{"formula": "hexagonal La₃ZnGa₃Ge₂ (lanthanum zinc gallium germanide)", "sg": "P6̄2m", "xc": "r2SCAN", "field gradient Vzz (Ge) [×10²¹ V/m²]": -13.9, "field gradient's asymmetry (Ge)": 0.00, "quadrupole coupling size (Ge) [MHz]": 66.0, "highest NQR line (Ge) [MHz]": 11.0}
{"formula": "trigonal Mo₂WTe₂Se₂S₂", "sg": "P3m1", "xc": "r2SCAN+rVV10", "mean Bader charge (W) [e]": 1.50, "mean Bader charge (Mo) [e]": 0.83, "mean Bader charge (Te) [e]": -0.28, "mean Bader charge (Se) [e]": -0.54, "mean Bader charge (S) [e]": -0.76}
{"formula": "tetragonal Ti₃Pt₄As₄ (titanium platinum arsenide)", "sg": "I4̄2m", "xc": "r2SCAN", "nearest neighbours (Ti–Pt) [Å]": 2.52, "nearest neighbours (Pt–As) [Å]": 2.53}
{"formula": "monoclinic Mg₈Rh₂Pt intermetallic", "sg": "C2/m", "xc": "r2SCAN", "colour CIELAB (L*)": 80, "colour CIELAB (a*)": 3, "colour CIELAB (b*)": 1, "colour CIELAB (C*)": 3}
{"formula": "orthorhombic SrGaO₄B", "sg": "Pbam", "xc": "r2SCAN", "nearest neighbours (B–O) [Å]": 1.36, "nearest neighbours (Ga–O) [Å]": 1.81, "nearest neighbours (Sr–O) [Å]": 2.47}
{"formula": "orthorhombic SrCaRhP (strontium calcium rhodium phosphide)", "sg": "Amm2", "xc": "HSE06", "computed band gap [eV]": 0.00}
{"formula": "monoclinic Na₄Pd₃IrO₈ (sodium palladium iridium oxide)", "sg": "C2/m", "xc": "r2SCAN", "states at the Fermi level [per eV per atom]": 0.071}
{"formula": "monoclinic Cs₂Sc₂HfS₆ (cesium scandium hafnium sulfide)", "sg": "C2/m", "xc": "r2SCAN+rVV10", "computed least direct gap [eV]": 2.47, "computed band gap with spin-orbit coupling [eV]": 1.91}
{"formula": "Sr4IrAu", "sg": "P4/mmm", "xc": "r2SCAN", "volume [Å³ per atom]": 33.9}
{"formula": "trigonal MgCdMnTe₃ (magnesium cadmium manganese telluride)", "sg": "P3m1", "xc": "r2SCAN+rVV10 shifted to the HSE06 gap", "refractive index at long wavelengths": 2.48, "electronic permittivity": 6.17, "refractive index at 589 nm": 2.72, "birefringence at long wavelengths": 0.016, "birefringence at 589 nm": 0.040, "onset of direct absorption at 1 per μm [eV]": 2.56}
{"formula": "tetragonal TaNi₄P₂ (tantalum nickel phosphide)", "sg": "P4₂/mnm", "xc": "r2SCAN", "states at Fermi level with spin-orbit coupling [per eV per atom]": 0.62, "cohesive energy with spin-orbit coupling [eV/atom]": 5.25}
{"formula": "monoclinic Y₆AsTe₃S₂", "sg": "C2/m", "xc": "r2SCAN+rVV10", "states at Fermi level with spin-orbit coupling [per eV per atom]": 0.31}
{"formula": "orthorhombic PrNiSi₂ (praseodymium nickel silicide)", "sg": "Cmcm", "xc": "r2SCAN", "interband ε2 (0.5 eV)": 33, "interband ε2 (0.75 eV)": 19, "interband ε2 (1 eV)": 16, "interband ε2 (1.25 eV)": 18, "interband ε2 (1.5 eV)": 19, "interband ε2 (2 eV)": 18}
{"formula": "NH4NaLi2(SO4)2", "sg": "C2", "xc": "r2SCAN", "electron mass (at 13° from the normal to the ab plane) [m_e]": 0.58, "electron mass (along b) [m_e]": 0.60, "electron mass (at 13° from a) [m_e]": 0.65}
{"formula": "tetragonal Ti₄NbIr₅ intermetallic", "sg": "P4/mmm", "xc": "r2SCAN", "elastic constant (C11) [GPa]": 424, "elastic constant (C12) [GPa]": 128, "elastic constant (C13) [GPa]": 190, "elastic constant (C33) [GPa]": 390, "elastic constant (C44) [GPa]": 90.9, "elastic constant (C66) [GPa]": 69.1}
{"formula": "orthorhombic Rb₃ScBi₂ intermetallic", "sg": "Ibam", "xc": "r2SCAN+rVV10", "nearest neighbours (Sc–Bi) [Å]": 2.95, "nearest neighbours (Rb–Bi) [Å]": 3.68}